First-principles data

Crystal; Space group; System; Functional; E(ε) − E(0) [meV atom⁻¹]; ⟨σ_∥⟩ (tension positive) [GPa]
Fe2CoPd; Cmmm; -1% (010) biaxial strain; PET-OMat-S (machine-learned potential); 0.556; -0.689
SiGe5N8; I-4; +2% biaxial strain in the (001) plane, other dimensions held; PET-OMAD-S (machine-learned potential); 11.61; 8.164